DFT results

RPBE run on sodium at the Σ9 (114)[1-10] symmetric tilt grain boundary in bcc molybdenum, 1 solute atom per 0.84 nm² (remark: the same calculation in r2SCAN missed its lab check) finished: lowest segregation energy, referenced to a substitutional site in bulk Mo (negative values favour segregation) = -1.66 eV